According to transition-state theory on rev-vdW-DF2//r2SCAN+rVV10, the reaction benzaldehyde → C7H6O* (in which the surface's Si-N bond parts) on non-crystalline Si3N4 with 4.3 surface NH2 and 4.3 surface NH per square nanometer (at a gas pressure of 10 Pa, in a 1.16 nm² simulation cell) (remark: this method missed its lab check on sticking probabilities; its edge-sharing tetrahedra may be unusually reactive; one patch of a glass that a learned potential made; the slab has a lower form) has a Arrhenius activation energy of the reaction from the adsorbed state (250 °C) of 1.11 eV, a log10 of the rate constant of the reaction from the adsorbed state in s⁻¹ (250 °C) of 0.3, a log10 of the reverse rate constant in s⁻¹ (250 °C) of -1.3 and a log10 of the forward rate per site in s⁻¹, ignoring the reverse reaction (250 °C) of -6.6.

At the transition-state theory on optB88-vdW//r2SCAN+rVV10 level, the reaction O-H* + MoOCl4 → O-MoOCl3* + HCl at a full inhibitor layer of (dimethylamino)trimethylsilane (bound by SiMe3(NMe2) + H* → SiC3H9* + C2H7N; 2.7 per nm²), less one molecule per cell, on a-Al2O3 slab with 7.2 surface OH per nm² (at a gas pressure of 10 Pa, in a 1.11 nm² simulation cell) (remark: not checked against measurements; one patch of a glass that a learned potential made; the slab has a lower form; with estimated vibrations) shows a Arrhenius activation energy of the reaction from the adsorbed state (400 °C) of 0.05 eV, a log10 of the rate constant of the reaction from the adsorbed state in s⁻¹ (400 °C) of 11.8, a log10 of the reverse rate constant in s⁻¹ (400 °C) of 6.8, a log10 of the rate constant of desorption of the gaseous product in s⁻¹ (400 °C) of 13.1 and a log10 of the reaction probability per collision (400 °C) of 0.0.

At the transition-state theory on r2SCAN+rVV10 level, the reaction [C4H10O3Si]H* + HfCl4 → [C4H10O3Si]HfCl3* + HCl at a full inhibitor layer of butyltrihydroxysilane (bound by Si(nBu)(OH)3 → SiC4H11O3* + ½ H2; 5.4 per nm²), less one molecule per cell, on clean (110) surface of tungsten (at a gas pressure of 10 Pa, in a 1.48 nm² simulation cell) (remark: not checked against measurements; from a constrained structure, not a true saddle; the reference layer relaxed to a lower form; with estimated vibrations) shows a Arrhenius activation energy of the reaction from the adsorbed state (250 °C) of 0.45 eV, a log10 of the prefactor of the reaction from the adsorbed state in s⁻¹ (250 °C) of 11.3, a log10 of the rate constant of the reaction from the adsorbed state in s⁻¹ (250 °C) of 6.9 and a log10 of the reaction probability per collision (250 °C) of -6.8.

According to transition-state theory on rev-vdW-DF2//r2SCAN+rVV10, the reaction O-H* + MoOCl4 → O-MoOCl3* + HCl on TiN(111) surface with a full O monolayer at bulk-continuation N sites, one in three O present as O-H (at a gas pressure of 10 Pa, in a 0.93 nm² simulation cell) (remark: this method missed its lab check on sticking probabilities; a lower path may exist; includes a rearrangement of the surface; with estimated vibrations) has a Arrhenius activation energy of the reaction from the adsorbed state (250 °C) of 0.51 eV and a log10 of the rate constant of the reaction from the adsorbed state in s⁻¹ (250 °C) of 9.0.

At the transition-state theory on ωB97M-V//r2SCAN+rVV10 level, the reaction OMe* + SiMe3(NMe2) → NMe2* + SiMe3(OMe) (SiMe3(NMe2) = (dimethylamino)trimethylsilane) on OCH3-terminated α-cristobalite SiO2(101) (4.9 OCH3/nm²) (at a gas pressure of 10 Pa, in a 1.63 nm² simulation cell) (remark: r2SCAN+rVV10 missed its lab check on sticking probabilities; a lower, reacted state exists) shows a Arrhenius activation energy of the reaction from the adsorbed state (250 °C) of 1.68 eV, a log10 of the rate constant of the reaction from the adsorbed state in s⁻¹ (250 °C) of -7.4, a log10 of the reverse rate constant in s⁻¹ (250 °C) of -7.2 and a log10 of the reaction probability per collision (250 °C) of -20.8.

According to transition-state theory on ωB97M-V//r2SCAN+rVV10, the reaction O-H* + SiMe3(NMe2) → O-SiMe3* + HNMe2 (SiMe3(NMe2) = (dimethylamino)trimethylsilane) on a-HfO2 slab with 6.7 surface OH per nm² (at a gas pressure of 10 Pa, in a 1.19 nm² simulation cell) (remark: r2SCAN+rVV10 missed its lab check on sticking probabilities; one patch of a glass that a learned potential made) has a Arrhenius activation energy of the reaction from the adsorbed state (250 °C) of 1.00 eV, a log10 of the rate constant of the reaction from the adsorbed state in s⁻¹ (250 °C) of 2.2, a log10 of the reverse rate constant in s⁻¹ (250 °C) of 2.9 and a log10 of the reaction probability per collision (250 °C) of -5.8.

At the transition-state theory on ωB97M-V//r2SCAN+rVV10 level, the reaction O-H* + SiCl4 → O-SiCl3* + HCl on amorphous Si2N2O with 1.7 NH2, 3.4 OH and 3.4 NH per nm² (1.18 nm² cell, gas at 10 Pa) (remark: r2SCAN+rVV10 missed its lab check on sticking probabilities; its edge-sharing tetrahedra may be unusually reactive; one patch of a glass that a learned potential made; the slab has a lower form; with estimated vibrations) shows a Arrhenius activation energy of the reaction from the adsorbed state (250 °C) of 0.48 eV, a log10 of the rate constant of the reaction from the adsorbed state in s⁻¹ (250 °C) of 6.5, a log10 of the reverse rate constant in s⁻¹ (250 °C) of 5.5 and a log10 of the reaction probability per collision (250 °C) of -5.5.

At the transition-state theory on ωB97M-V//r2SCAN+rVV10 level, the reaction [C4H12NSi]H* + Hf(NMe2)4 → [C4H12NSi]Hf(NMe2)3* + HNMe2 (Hf(NMe2)4 = tetrakis(dimethylamido)hafnium) at a full inhibitor layer of bis(dimethylamino)dimethylsilane (bound by SiMe2(NMe2)2 + 2 H* → SiC4H13N* + C2H7N; 2.0 per nm²) on a-WO3 surface (4.1 OH nm⁻²) representing the native oxide of tungsten (at a gas pressure of 10 Pa, in a 1.46 nm² simulation cell) (remark: not checked against measurements; a structure isn't fully relaxed; from a constrained structure, not a true saddle; one patch of a glass that a learned potential made; the reference layer relaxed to a lower form; with estimated vibrations) shows a Arrhenius activation energy of the reaction from the adsorbed state (250 °C) of 1.52 eV and a log10 of the rate constant of the reaction from the adsorbed state in s⁻¹ (250 °C) of -5.1.

According to transition-state theory on r2SCAN+rVV10, the reaction [C6H5N]H* + SiH2(NEt2)2 → [C6H5N]SiH2(NEt2)* + HNEt2 (SiH2(NEt2)2 = bis(diethylamino)silane) at a full inhibitor layer of aniline (bound by aniline → C6H6N* + ½ H2; 2.6 per nm²) on clean (110) surface of molybdenum (at a gas pressure of 10 Pa, in a 1.54 nm² simulation cell) (remark: not checked against measurements; an unconfirmed saddle; with estimated vibrations) has a Arrhenius activation energy of the reaction from the adsorbed state (250 °C) of 1.66 eV, a log10 of the prefactor of the reaction from the adsorbed state in s⁻¹ (250 °C) of 11.7, a log10 of the rate constant of the reaction from the adsorbed state in s⁻¹ (250 °C) of -4.3, a log10 of the reverse rate constant in s⁻¹ (250 °C) of 1.3 and a log10 of the reaction probability per collision (250 °C) of -16.7.

At the transition-state theory on rev-vdW-DF2//r2SCAN+rVV10 level, the reaction [C2H5O]* + Hf(NMe2)4 → NMe2* + [C2H5O]Hf(NMe2)3 (Hf(NMe2)4 = tetrakis(dimethylamido)hafnium) at a full inhibitor layer of ethanol (bound by EtOH → C2H5O* + ½ H2; 4.7 per nm²) on clean (111) surface of copper (at a gas pressure of 10 Pa, in a 1.48 nm² simulation cell) (remark: not checked against measurements; from a constrained structure, not a true saddle; with estimated vibrations) shows a Arrhenius activation energy of the reaction from the adsorbed state (250 °C) of 0.69 eV, a log10 of the rate constant of the reaction from the adsorbed state in s⁻¹ (250 °C) of 3.2 and a log10 of the reaction probability per collision (250 °C) of -11.8.

According to transition-state theory on rev-vdW-DF2//r2SCAN+rVV10, the reaction Hf(NMe2)4 → C8H23HfN4* + H* (by C-H scission; Hf(NMe2)4 = tetrakis(dimethylamido)hafnium) at a full inhibitor layer of HCOOH (bound by HCOOH → CHO2* + ½ H2; 7.6 per nm²) on clean (0001) surface of ruthenium (at a gas pressure of 10 Pa, in a 1.57 nm² simulation cell) (remark: not checked against measurements; the inhibitors move aside, over an unknown barrier; with estimated vibrations) has a Arrhenius activation energy of the reaction from the adsorbed state (250 °C) of 0.97 eV, a log10 of the rate constant of the reaction from the adsorbed state in s⁻¹ (250 °C) of -0.8, a log10 of the reverse rate constant in s⁻¹ (250 °C) of 4.8 and a log10 of the reaction probability per collision (250 °C) of -13.3.